DFT results

Q: What does HISS give for a (001)-oriented surface of NiBa2O4 (space group I4/mmm, No. 139) (6.4 Å thick) (remark: doubtful: the average over energy may be far from the value at the Fermi level itself, and can even change the other way)?
A: The density of states within about 0.2 eV of the Fermi level is 0.383 states/eV per atom.

Q: What does HSE12s give for a slab cut parallel to the (11-20) plane of HfYP2 (around 8 Å in thickness, indices relative to the ordered structure's axes)?
A: The density of states within about 0.2 eV of the Fermi level is 0.337 states/eV per atom.

Q: What does r2SCAN0 give for the Te(S) defect in CuAlS2 (copper aluminum sulfide) (space group P-4m2, No. 115) (1 in every 32 substituted)?
A: The calculated widest gap near the Fermi level is 3.565 eV and the calculated gap between filled and empty levels is 3.565 eV.
In experiments on undoped CuAlS2 (chalcopyrite, I-42d), the band gap is 3.49 eV.

Q: What does HSE06 give for the Nb(Ti) defect in AlPtCoTi (space group R3m, No. 160) (1 in every 8 substituted)?
A: The calculated widest gap near the Fermi level is 0.434 eV and the calculated gap between filled and empty levels is 0.000 eV.

Q: What does r2SCAN+D3(BJ) give for Cu3Pd13 (space group Amm2, No. 38)?
A: The density of states within about 0.4 eV of the Fermi level is 1.357 states/eV per atom.

Q: What does mBEEF give for Ru substituting for Rh in Hf3RhCu2Al3 (space group P31m) (1 in 6)?
A: The density of states within about 0.4 eV of the Fermi level is 0.648 states/eV per atom.

Task: estimate the HSE06 result for the S(N) defect (next to 1 Hf and 5 Ti) in ordered Hf0.5Ti2.5N2 (space group P-1, No. 2) (1 in every 12 substituted).
Answer: density of states within about 0.4 eV of the Fermi level 0.397 states/eV per atom

Task: estimate the HSE06 result for Al6PtY2Ge4 (space group R-3m, No. 166).
Answer: density of states within about 0.4 eV of the Fermi level 0.183 states/eV per atom

Q: What does r2SCAN+SOC give for In4CuAg2 (space group C2/m, No. 12)?
A: The density of states within about 0.2 eV of the Fermi level is 0.361 states/eV per atom.

Q: What does SCAN give for the N(i)⁰ defect in Al3NiCo2 (space group P4/mmm, No. 123) (24-atom supercell, referenced to the pure elements) (remark: doubtful: it includes the strain energy of another functional's geometry)?
A: The formation energy is 1.61 eV.

Task: estimate the r2SCAN+SOC result for ordered HfGa0.5Al1.5 (space group R-3m, No. 166).
Answer: density of states within about 0.4 eV of the Fermi level 0.311 states/eV per atom

Task: estimate the rVV10 result for the Se(Te)⁰ defect (site 1 of 2) in Pt3SSe3Te2 (space group Cm, No. 8) (27-atom supercell, referenced to the pure elements).
Answer: formation energy 0.04 eV

Q: What does r²SCAN give for GeScBiTe4 (space group I-4m2, No. 119) (remark: doubtful: the cell and its end members may not have kept one structure)?
A: The energy of mixing from GeSc2Te4 and GeBi2Te4 in the I-4m2 structure is 18.52 meV/atom.

Task: estimate the SevenNet-0 (machine-learned potential) result for TaZr4C4 (space group I4/m, No. 87).
Answer: formation energy -0.76 eV/atom

Q: What does PBEsol give for a (11-20)-oriented surface of GaCaLiF6 (space group P312, No. 149) (10.2 Å thick)?
A: The calculated smallest direct gap is 5.339 eV.

Task: estimate the r²SCAN result for NaCl-type cadmium sulphide.
Answer: bulk modulus 82 GPa
Measurements on CdS (P63mc) find a bulk modulus of 61.5 GPa.

Q: What does r²SCAN give for Ti2Si2MoC5 (space group R3m, No. 160)?
A: The density of states within about 0.4 eV of the Fermi level is 0.323 states/eV per atom.

Task: estimate the optPBE-vdW result for a (11-20)-oriented surface of ordered Cs0.25Rb0.75Au (space group R-3m, No. 166) (11.5 Å thick).
Answer: electron affinity 2.75 eV

Q: What does HSE06 give for the Au(Mg) defect in AgPt9Mg2 (space group P4/mmm, No. 123) (1 in every 8 substituted)?
A: The density of states within about 0.4 eV of the Fermi level is 0.619 states/eV per atom.

Task: estimate the PBEsol result for a slab cut parallel to the (100) plane of Ga2Ta4C (film thickness ~7 Å, plane indexed on the ordered lattice, Nb replacing the outermost Ta atoms).
Answer: density of states within about 0.2 eV of the Fermi level 0.739 states/eV per atom

Task: estimate the r2SCAN+SOC result for the V(Ta)⁰ defect (8-fold site) in Al2RhRu2Ta (space group P4mm, No. 99) (48 atoms/cell).
Answer: density of states within about 0.4 eV of the Fermi level 0.635 states/eV per atom

Task: estimate the r²SCAN result for a neutral C-on-Ge antisite (site 5 of 6) in Sn2Si5CGe6 (space group P1) (28-atom cell, from the pure elements).
Answer: formation energy 1.93 eV

Task: estimate the TM result for NiIrGe2Si2 (space group R-3m, No. 166).
Answer: density of states within about 0.4 eV of the Fermi level 0.312 states/eV per atom

Q: What does r²SCAN give for a (0001)-oriented surface of Rh3Ta (space group P6_3/mmc, No. 194) (19.9 Å thick)?
A: The density of states within about 0.2 eV of the Fermi level is 0.692 states/eV per atom.